DFT results

Compound & Symmetry & System & Functional & Remark & Result & expt. \\
\hline
Pt$_2$GeO$_6$ & C2/m, No. 12 & free carriers (electrons) & HSE06 with spin–orbit coupling & - & peak thermoelectric power factor per relaxation time at 300 K 6.1 ×10¹⁰ W/(m K² s); peak thermoelectric power factor per relaxation time at 600 K 21 ×10¹⁰ W/(m K² s); peak thermoelectric power factor per relaxation time at 900 K 39 ×10¹⁰ W/(m K² s) & - \\
ordered BeTe$_{0.5}$Se$_{0.5}$ & P-4m2, No. 115 & positive charge carriers (holes) & HSE06 with spin–orbit coupling & - & Seebeck coefficient at 300 K and a carrier concentration of 1e+18 cm⁻³ 366 μV K⁻¹; Seebeck coefficient at 300 K and a carrier concentration of 1e+19 cm⁻³ 188 μV K⁻¹; Seebeck coefficient at 300 K and a carrier concentration of 1e+20 cm⁻³ 90 μV K⁻¹; Seebeck coefficient at 300 K and a carrier concentration of 1e+21 cm⁻³ 32 μV K⁻¹ & - \\
Ba$_2$ZnSb$_2$ & Ibam, No. 72 & - & r2SCAN with spin–orbit coupling & The undoped crystal's own electrons and holes change the coefficient by 10 μV/K or more up to 10¹⁹ per cm³ at 600 K and up to 10¹⁹ at 900 K, and the second set's often at heavier doping and lower temperature too. Those values hang on the gap, and on giving electrons and holes the same relaxation time. r2SCAN usually makes a gap too narrow. HSE06 gives these bands a gap of 0.58 eV & intrinsic carrier concentration at 300 K 9.5e+15 per cm³; intrinsic carrier concentration at 600 K 1.5e+18 per cm³; intrinsic carrier concentration at 900 K 1.1e+19 per cm³ & - \\
CaAs$_2$S$_4$ & P1, No. 1 & - & r2SCAN+rVV10 and r2SCAN & signs depend on the cell's orientation & piezo coefficient d31 10.5 pC/N; piezo coefficient d32 -3.3 pC/N; piezo coefficient d33 10.0 pC/N; piezo coefficient d34 24.7 pC/N; piezo coefficient d35 -20.4 pC/N; piezo coefficient d36 -38.2 pC/N & - \\
CaMn(CO3)2 & R-3 & - & r2SCAN+U and HSE06 & - & ε$_∞$ 2.78; vibrational part of the static dielectric constant 5.88; real part of the refractive index 1.67; birefringence δ 0.189; reflectivity below the band gap 0.062; α$_e$ 9.98 Å³ per formula unit & refractive index = 1.535 (kutnohorite, at 589 nm, along c), size of the birefringence = 0.19 (kutnahorite, at 589 nm) \\
beta-MgCl2 & P-3m1 & - & r2SCAN+rVV10 and r2SCAN & - & Fröhlich coupling constant α for electrons 1.74; polaronic binding energy of a conduction electron 81 meV; electron polaron effective mass 0.53 m0; Frohlich coupling strength for holes 4.58; polaron binding energy for holes 223 meV; mean energy of the longitudinal polar phonons 45 meV & - \\
InGa$_2$As$_3$ & Cc, No. 9 & T = 600 K & r2SCAN+rVV10 & - & median mean free path Λ of thermal energy carriers 110 nm; median group velocity v$_g$ of the heat carriers 2.5 km/s; median lifetime of heat-carrying phonons 48 ps & - \\
MgAl$_2$GeN$_4$ & I-42m, No. 121 & positive charge carriers (holes) & HSE06 with spin–orbit coupling & - & peak thermoelectric power factor per relaxation time at 300 K 42 ×10¹⁰ W/(m K² s); peak thermoelectric power factor per relaxation time at 600 K 76 ×10¹⁰ W/(m K² s); peak thermoelectric power factor per relaxation time at 900 K 86 ×10¹⁰ W/(m K² s) & - \\
C$_8$H$_2$Mn$_2$O$_6$ & R-3, No. 148 & - & r2SCAN+rVV10 and HSE06 & - & position of the strongest infrared absorption band 1421 cm-1; I$_{IR}$ of the strongest band 2644 km/mol; IR intensity summed over all modes 11060 km/mol; highest LO frequency of the IR-active modes 3193 cm-1 & - \\
CuMg14CoO16 & Pmmm & - & r2SCAN+U & has imaginary modes; without LO-TO splitting & highest Γ-point phonon frequency 625 cm-1 & - \\
ZnSnAs$_2$ & R3m, No. 160 & T = 300 K & r2SCAN+rVV10 & - & upper cut-off frequency enclosing 50% of the integrated spectral thermal conductivity κ(ω) 43 cm-1; upper cut-off frequency enclosing 90% of the integrated spectral thermal conductivity κ(ω) 81 cm-1 & - \\
ReO3-type WO$_3$ & - & - & DFT (r2SCAN) & - & average electronic dielectric constant 7.83 & WO3 (P21/c): electronic permittivity = 5 (300 K) \\